## a C vacancy near the interface of nitrided SiO2 on the polar faces of 4H-SiC, 5.8 Å into the 4H-SiC from interface 2, the C face, (000-1), of 4H-SiC against nitrided SiO2, at a site bonded to 4 Si
TASK results
remark: one site in one model; the same calculation in HSE06 missed its lab check
E_t − E_v (+2/+1), 4H-SiC: 1.30 eV
E_t − E_v (+1/0), 4H-SiC: 1.40 eV
E_t − E_v (0/-2), 4H-SiC: 2.45 eV